DFT results

Within HSE, Ba4FeTaO8 [Cmmm, orthorhombic] is found to have a computed least direct gap of 3.23 eV and a computed band gap with spin-orbit coupling of 3.18 eV. NbTeI3 [P2/c, monoclinic] was studied in HSE, where its computed least direct gap equals 1.27 eV, its computed band gap with spin-orbit coupling equals 1.19 eV and its computed least direct gap with spin-orbit coupling equals 1.24 eV. bismuth pentafluoride (BiF5) [I4/m, tetragonal] was studied in GW (G0W0 from r2SCAN), where its computed least direct gap equals 5.95 eV, its quasiparticle weight at valence top equals 0.72, its quasiparticle weight at conduction bottom equals 0.81, its computed band gap with spin-orbit coupling equals 5.72 eV and its computed least direct gap with spin-orbit coupling equals 5.97 eV. Within GW (G0W0 from r2SCAN), Mg5VO6 [C2/m, monoclinic] is found to have a computed least direct gap of 3.93 eV, a computed band gap with spin-orbit coupling of 3.86 eV, a quasiparticle weight at valence top of 0.77 and a quasiparticle weight at conduction bottom of 0.85.